compound	space group	system	experimental value	theory	remark	result
Nb3VSe10	Pm	-	-	HSE03	-	theoretical band gap 0.2 eV
Ni₂AgIn₄	R3̄m	-	-	r2SCAN meta-GGA	-	c33 120.4 GPa; c44 35.76 GPa; ν_VRH 0.347; v_L (polycrystal) 3.798 km/s; v_t (polycrystal) 1.838 km/s; Debye temperature derived from elastic moduli 226.9 K
CaPdPO6	P312	-2.4% biaxial strain in the (0001) plane	-	DFT (PBEsol)	-	strain energy per atom 14.64 meV/atom; mean biaxial stress (tension positive) -8.736 GPa
CsCl-type MnPd	-	biaxially strained by -3% in the (111) plane	unstrained MnPd (β, CsCl type, Pm-3m): a = 3.16 Å (approximate)	DFT (PBEsol)	not the ground state	a 3.032 Å; mass density 9.628 g/cm^3; average nearest-neighbour interatomic distance 2.594 Å; shortest Mn–X distance (X in the first shell) 2.594 Å; maximum distance from Mn to its first-shell neighbors 2.719 Å; ε_⊥ (normal to the (111) plane) 2.308 %
Sr2CdZnO2S2	P3m1	-	-	r2SCAN meta-GGA	-	ΔE_f -2.0 eV per atom
Nb₃Cr₅	Im3̄m	-	-	r2SCAN meta-GGA	-	ΔE_f 0.3 eV per atom
Zr₄PbCdC₂	P6̄m2	in the Zr₄GeCdC₂ lattice	-	r2SCAN meta-GGA	-	average nearest-neighbour interatomic distance 2.481 Å; mean distance between the lead site and the 6 closest atoms 3.080 Å
ZnRhTe	F4̄3m	-	-	PBEsol+DMFT	-	largest long-lived d-shell local moment in the paramagnetic state 0.049 μB; largest instantaneous d-shell magnetic moment 1.058 μB; ratio of the quasiparticle effective mass to the band mass 1.071
Re₂Ag	Fmmm	-	-	r2SCAN meta-GGA	-	volume 16 Å³ per atom
Ca₃Ag₃SbP₂	P6̄	-	-	DFT (PBEsol)	-	volume 21 Å³ per atom
Nb8Cu	I4/mmm	-	-	SevenNet-0 (machine-learned potential)	-	lowest zone-center optical phonon frequency (negative if imaginary) 63.77 cm-1
La₃Zr₃Pd₈	R3	in the La₃Y₃Pd₈ lattice	-	rVV10+SOC	-	near-Fermi-level density of states (DOS, window half-width ≈ 0.4 eV) 0.734 states/eV per atom
Sc4Sb2Se9	Cm	-	-	r2SCAN+D3(BJ)	-	mass density 5.017 g/cm^3; average nearest-neighbour interatomic distance 2.665 Å; a 19.11 Å; lattice parameter b 3.894 Å; lattice parameter c 13.12 Å; angle β between the conventional lattice vectors a and c 129.7 degrees
CaCd2SSe2	Imm2	-	-	BEEF-vdW	-	m_h* (harmonic average over directions) 1.406 m_0
Ba₂Lu₂O₅	P4/mmm	pressure: 20 GPa	-	DFT (PBEsol)	-	K_0 177 GPa
Zr2TiS2Se4	P3m1	-1% biaxial strain in the (0001) plane	-	DFT-LDA	-	near-Fermi-level density of states (DOS, window half-width ≈ 0.2 eV) 0.188 states/eV per atom
Hf₂PtNiGe₂	R3m	-	-	DFT (PBEsol)	doubtful: two programs disagree under PBEsol	electron effective mass m* 0.73 m_0
W2SSe3	P3m1	-	-	GFN1-xTB (tight binding)	-	theoretical band gap 1.4 eV
VPd₄Au₃	Fmmm	-	-	PET-OMat-S (machine-learned potential)	-	volume 16 Å³ per atom
Sc₄AsSb₂Bi	P2/m	-	-	PET-MAD-S 1.6 (machine-learned potential)	-	K_0 68 GPa
K₂MnCl₄Br₂	I4/mmm	-1.2% [001] uniaxial strain	-	r2SCAN meta-GGA	-	electron effective mass m* 0.63 m_0
Hf₂FePtSb₂	I4̄2d	biaxially strained by -1.2% in the (001) plane	-	r2SCAN+rVV10	-	m_h* (harmonic average over directions) 1.213 m_0; strain energy per atom 5.318 meV/atom; mean biaxial stress (tension positive) -3.667 GPa
PdCu₈	I4/mmm	+2.4% [001] uniaxial strain	-	r2SCAN meta-GGA	-	volume 12 Å³ per atom
Co2AlIn	P-3m1	on the lattice of Rh2AlIn	-	DFT-LDA	-	near-Fermi-level density of states (DOS, window half-width ≈ 0.4 eV) 0.903 states/eV per atom; DOS spin polarization near E_F -9.23 %; largest on-site spin moment 0.590 μB